compound, symmetry, system, method, remark, ΔE (vs. P63mc phase) [meV/atom]
SiC, "P6₃/mmc, hexagonal", -, r2SCAN, doubtful: it includes the strain energy of another functional's geometry, 863.3
2H-ZnS, -, from an initial WZ structure, WC, -, 2.03
WN, "P6₃mc, hexagonal", from an initial WZ structure, PBE, doubtful: it includes the strain energy of another functional's geometry, 118.6
MoN, P63mc, started as wurtzite, r2SCAN, doubtful: it includes the strain energy of another functional's geometry, 279.1
hawleyite (CdS), -, -, revPBE+D3(BJ), doubtful: it includes the strain energy of another functional's geometry, 0.87
wurtzite GeC, "P6₃mc, hexagonal", from an initial WZ structure, MACE-MPA-0 (machine-learned potential), -, 10.18
zinc-blende MgSe, F-43m, -, LDA, -, -0.31
SnS₂, "I-42d, tetragonal", -, optB88-vdW, doubtful: it includes the strain energy of another functional's geometry, 93.70
GaSe, "F-43m, cubic", -, r2SCAN, doubtful: it includes the strain energy of another functional's geometry, 468.3
ordered ZnS₀.₅Se₀.₅, "P-4m2, tetragonal", -, optB88-vdW, -, -5.70
2H-BaMnO₃, "P6₃/mmc, hexagonal", -, LDA+U, doubtful: it includes the strain energy of another functional's geometry, 0.57
wurtzite AgI, -, from an initial WZ structure, vdW-DF, -, -2.11